Computed values

Q: What does r2SCAN give for TlCaI3 in C2/m?
A: The volume is 45.4 Å³/atom.

Task: estimate the r2SCAN result for SrAlH4I in P-1, no. 2.
Answer: volume 20.6 Å³/atom